First-principles data

CdPbSe₂ (space group P6₃mc, hexagonal), no spin by r2SCAN+rVV10 -> calculated direct gap E_g^dir 1.41 eV
GeNi₂Sc₂Te (space group R3m, rhombohedral) by r2SCAN -> calculated direct gap E_g^dir 1.12 eV
F₆FeLiNi (space group P4₂nm, tetragonal) by PBE -> calculated direct gap E_g^dir 1.32 eV
KGe2Cl5 (space group I4/mcm) by r2SCAN+rVV10 -> calculated direct gap E_g^dir 2.95 eV